crystal & space group & theory & calculated E$_{g}$ (direct) [eV] \\
\hline
PtSe$_{2}$I$_{6}$ & P$\bar{1}$, #2 & rev-vdW-DF2 & 0.282 \\